Simulation summary

Formula	Space group	System	Theory	Theoretical energy band gap [eV]
tetragonal HfZr2Pt4Bi4	I-42m	-	HSE06 hybrid DFT	0.6
tetragonal Pd6AuAg	P4/mmm	constrained to the Pd6AuCu lattice	GGA-PBEsol	0.0
trigonal CoPtPd2Si5	P3m1	-1.5% uniaxial strain parallel to [0001]	rev-vdW-DF2	0.0
orthorhombic TaCrNi6	Pmm2	-	r2SCAN meta-GGA	0.0